DFT results

low-density non-crystalline InGaZnO4 (mass density 5.24 g/cm³), Ga atom (bonded to 4 O at 1.82 to 1.89 Å) (the highest in coupling of 3 such), non-defective cell, melt-quench realization 7; r²SCAN with semicore states (remark: such values missed their lab check; a learned potential made the glass); quadrupole interaction constant C_Q of the ⁷¹Ga nucleus 37.3 MHz